{"formula": "ZrSb", "sg": "P213", "xc": "r2SCAN", "r.m.s. velocity on the Fermi surface [10⁵ m/s]": 5.44}
{"formula": "NbNi2Si2", "sg": "I4/mmm", "xc": "r2SCAN", "r.m.s. velocity on the Fermi surface [10⁵ m/s]": 3.70}
{"formula": "MoMnRh₂", "sg": "#123", "xc": "r2SCAN", "r.m.s. velocity on the Fermi surface [10⁵ m/s]": 4.92}
{"formula": "VMn₂B₄", "sg": "#71", "xc": "r2SCAN", "r.m.s. velocity on the Fermi surface [10⁵ m/s]": 4.40, "squared plasma energy (ħω_p)² of the majority spin channel less that of the minority channel [eV²]": -0.9}
{"formula": "La₂Pd₆B", "sg": "#123", "xc": "r2SCAN", "r.m.s. velocity on the Fermi surface [10⁵ m/s]": 4.11, "ratio of the second-smallest to the smallest plasma frequency": 2.0}
{"formula": "UWB₂", "sg": "#62", "xc": "r2SCAN", "r.m.s. velocity on the Fermi surface [10⁵ m/s]": 1.37}
{"formula": "LaMgNiIn₃", "sg": "#63", "xc": "r2SCAN", "r.m.s. velocity on the Fermi surface [10⁵ m/s]": 6.74, "anisotropy ratio of the plasma frequency (max/min)": 1.68}
{"formula": "V₃P", "sg": "#82", "xc": "r2SCAN", "r.m.s. velocity on the Fermi surface [10⁵ m/s]": 1.36}
{"formula": "Nb2NS2", "sg": "P-3m1", "xc": "r2SCAN", "r.m.s. velocity on the Fermi surface [10⁵ m/s]": 5.34, "mean in-plane plasma energy ħω_p from r²SCAN [eV]": 4.75}
{"formula": "Zr4NiSi", "sg": "P4/mcc", "xc": "r2SCAN", "r.m.s. velocity on the Fermi surface [10⁵ m/s]": 2.65}
{"formula": "LuTiB4", "sg": "P6/mmm", "xc": "r2SCAN", "r.m.s. velocity on the Fermi surface [10⁵ m/s]": 7.16}
{"formula": "Ni3PdN", "sg": "Pm-3m", "xc": "r2SCAN", "r.m.s. velocity on the Fermi surface [10⁵ m/s]": 2.60, "squared plasma energy (ħω_p)² of the majority spin channel less that of the minority channel [eV²]": 3.0}
{"formula": "Fe₂RhPt", "sg": "#139", "xc": "r2SCAN", "r.m.s. velocity on the Fermi surface [10⁵ m/s]": 4.37}
{"formula": "BaCu₂Sb₂", "sg": "#129", "xc": "r2SCAN", "r.m.s. velocity on the Fermi surface [10⁵ m/s]": 7.79, "ratio of the second-smallest to the smallest plasma frequency": 2.3}
{"formula": "LiMnCuGe2", "sg": "P4/nmm", "xc": "r2SCAN", "r.m.s. velocity on the Fermi surface [10⁵ m/s]": 4.11}
{"formula": "Li2PdPt", "sg": "Pnma", "xc": "r2SCAN+rVV10", "r.m.s. velocity on the Fermi surface [10⁵ m/s]": 8.37, "ρ_0λ [10⁻¹⁶ Ω m²]": 10.5, "ρλ along the best axis [10⁻¹⁶ Ω m²]": 6.8, "ρ_0λ along the worst transport axis [10⁻¹⁶ Ω m²]": 39.3, "highest Drude plasma frequency along any direction [eV]": 7.99, "plasma frequency spread Δω_p (max − min) [eV]": 4.92}
{"formula": "TaS₂", "sg": "#12", "xc": "r2SCAN", "r.m.s. velocity on the Fermi surface [10⁵ m/s]": 3.81, "mean in-plane plasma energy ħω_p from r²SCAN [eV]": 3.04}
{"formula": "TiCo₂Ir", "sg": "#123", "xc": "r2SCAN", "r.m.s. velocity on the Fermi surface [10⁵ m/s]": 3.87, "squared plasma energy (ħω_p)² of the majority spin channel less that of the minority channel [eV²]": -11.0}
{"formula": "Mo2MnRh3", "sg": "P4/mmm", "xc": "r2SCAN", "r.m.s. velocity on the Fermi surface [10⁵ m/s]": 5.12}
{"formula": "MgAu₂Ga", "sg": "#225", "xc": "r2SCAN", "r.m.s. velocity on the Fermi surface [10⁵ m/s]": 12.47}
{"formula": "TiNiSi-type YPdAl", "xc": "r2SCAN", "r.m.s. velocity on the Fermi surface [10⁵ m/s]": 4.53}
{"formula": "TiV2Re", "sg": "Fm-3m", "xc": "r2SCAN", "r.m.s. velocity on the Fermi surface [10⁵ m/s]": 4.45}
{"formula": "Mn₂Rh₄SnGe", "sg": "#166", "xc": "r2SCAN", "r.m.s. velocity on the Fermi surface [10⁵ m/s]": 6.17, "squared plasma energy (ħω_p)² of the majority spin channel less that of the minority channel [eV²]": 17.2}
{"formula": "RhGa₃", "sg": "#136", "xc": "r2SCAN", "r.m.s. velocity on the Fermi surface [10⁵ m/s]": 3.76}
{"formula": "Fe₃Pd", "sg": "#225", "xc": "r2SCAN", "r.m.s. velocity on the Fermi surface [10⁵ m/s]": 5.52, "squared plasma energy (ħω_p)² of the majority spin channel less that of the minority channel [eV²]": 29.6}
{"formula": "VAl₃", "sg": "#139", "xc": "r2SCAN", "r.m.s. velocity on the Fermi surface [10⁵ m/s]": 2.99}
{"formula": "RhIr3B", "sg": "R3m", "xc": "r2SCAN", "r.m.s. velocity on the Fermi surface [10⁵ m/s]": 5.48}
{"formula": "LiW3O9", "sg": "P-3m1", "xc": "r2SCAN", "r.m.s. velocity on the Fermi surface [10⁵ m/s]": 7.99}
{"formula": "VNi₂Ir", "sg": "#59", "xc": "r2SCAN", "r.m.s. velocity on the Fermi surface [10⁵ m/s]": 2.12, "anisotropy ratio of the plasma frequency (max/min)": 1.70}
{"formula": "half-Heusler TiRuSb", "sg": "#216", "xc": "r2SCAN", "r.m.s. velocity on the Fermi surface [10⁵ m/s]": 2.97}
{"formula": "Y₅Rh₃", "sg": "#193", "xc": "r2SCAN", "r.m.s. velocity on the Fermi surface [10⁵ m/s]": 2.38}
{"formula": "Fe₃ZnAl₂", "sg": "#12", "xc": "r2SCAN", "r.m.s. velocity on the Fermi surface [10⁵ m/s]": 4.08, "squared plasma energy (ħω_p)² of the majority spin channel less that of the minority channel [eV²]": 0.0}